Simulation summary

rev-vdW-DF2 run on α-cristobalite SiO2(101) with 4.9 single silanols per nm², band of the symmetric Si-C stretch of CH3 bonded to Si (mixed with the symmetric Si-O stretch of O bonded to two Si; one mode per cell) at the reacting site before the step O-SiMe3* + SiH(NMe2)3 → O-SiH(NMe2)2* + SiMe3(NMe2) (earlier: SiMe3(NMe2) binds at O-H and loses NMe2 as HNMe2), 1.6 nm² cell (remark: not checked against measurements; less sure, as it couples to atoms that were held) finished: infrared intensity per cell for polarization perpendicular to the surface = 5.1 km/mol